First-principles data

1. Tb₄Se₅ (I4/m, No. 87), (130) facet: r2SCAN meta-GGA γ_surf 0.58 J/m2
2. La₂Pd₂O₇ (Fd3̄m, No. 227), (110) facet: r2SCAN+rVV10 (remark: may be polar) γ_surf 1.52 J/m2
3. AgHg2BS4 (Pmn21), (100) surface: r2SCAN+rVV10 γ_surf 0.36 J/m2
4. lithium calcium germanate (I4̄2m, No. 121), (001) facet: r2SCAN meta-GGA (remark: may be polar) γ_surf 2.12 J/m2
5. MgCd2Se3 (Imm2), (100) surface: r2SCAN+rVV10 γ_surf 0.53 J/m2
6. V₂Mn₃Ga (Cmmm, No. 65), (010) facet: r2SCAN meta-GGA γ_surf 1.75 J/m2
7. LaRhGe₂ (Cmcm, No. 63), (111) facet: r2SCAN meta-GGA γ_surf 1.14 J/m2
8. Ba₂Cu₃Sn₅ (Ibam, No. 72), (021) facet: r2SCAN meta-GGA γ_surf 0.64 J/m2
9. NiAs-type manganese antimonide, (202̄1) facet: r2SCAN meta-GGA γ_surf 0.81 J/m2
10. EuY₂O₄ (Fd3̄m, No. 227), (311) facet: r2SCAN meta-GGA (remark: may be polar) γ_surf 1.22 J/m2
11. cuprous aluminum chloride (P4̄2c, No. 112), (112) facet: r2SCAN+rVV10 γ_surf 0.22 J/m2
12. SrLaZnRuO6 (Pc), (011) surface: r2SCAN meta-GGA (remark: may be polar) γ_surf 1.22 J/m2
13. Ca₆HfO₈ (Fm3̄m, No. 225), (100) facet: r2SCAN meta-GGA γ_surf 0.84 J/m2
14. Heusler Fe₂TiSi, (111) facet, NM calculation: r2SCAN+rVV10 (remark: may be polar) γ_surf 3.84 J/m2
15. TaNbB (Cmcm, No. 63), (150) facet: r2SCAN+rVV10 γ_surf 3.37 J/m2
16. tetragonal lead titanium oxide, (001) facet: r2SCAN meta-GGA (remark: may be polar) γ_surf 2.24 J/m2
17. Ca₃CdTe₄ (P4̄3m, No. 215), (310) facet: r2SCAN+rVV10 γ_surf 0.51 J/m2
18. Cu₂CdIn₂Se₅ (Cm, No. 8), (010) facet: r2SCAN meta-GGA γ_surf 0.45 J/m2
19. Ba2HfTiO6 (Fm-3m), (100) surface: r2SCAN meta-GGA γ_surf 1.20 J/m2
20. half-Heusler MgCuBi, (100) facet: DFT (PBEsol) γ_surf 0.80 J/m2
21. gahnite (zinc aluminate), (100) facet, same facet, different termination: r2SCAN meta-GGA (remark: may be polar) γ_surf 2.29 J/m2
22. Sc₆O (P3̄1m, No. 162), (112̄1) facet: r2SCAN meta-GGA γ_surf 1.27 J/m2
23. Ba2AgGa7 (P-4m2), (112) surface: r2SCAN meta-GGA γ_surf 0.74 J/m2
24. HfFe₆Ge₆ (P6/mmm, No. 191), (101̄1) facet: r2SCAN meta-GGA γ_surf 1.42 J/m2